First-principles data

1. Mg2AuSn (P4/mmm), (110) surface plane, 9.2 Å thick film: MS-B86bl (remark: doubtful) DOS within ~0.2 eV of EF 0.387 states/eV per atom